Simulation summary

- Zr(cyclo[C(CH2)CHCHCHCH])(MeCp) adsorbed on Al-terminated D023-ZrAl3(110): rev-vdW-DF2 shortest interfacial Zr–Al bond, adsorbate Zr to surface Al 3.08 Å, shortest bond from adsorbate Zr to surface Zr 3.26 Å, shortest interfacial C–Al bond, adsorbate C to surface Al 2.04 Å, maximum C-C bond length within the adsorbate 1.50 Å, longest intra-adsorbate Zr-C bond length 2.75 Å